Formula; Symmetry; System; Method; Result
Mg2La2Cu2Si3Ge; C2, monoclinic; -; r2SCAN; ⟨dNN⟩ (Cu site, 8-fold coordination) 2.795 Å
RbNaCdF6; P312, trigonal; +4.5% [11-20]/[0001] shear strain; CHGNet 0.3.0 (machine-learned potential); "strain energy Es 0.929 meV atom⁻¹; tangential stress 0.341 GPa"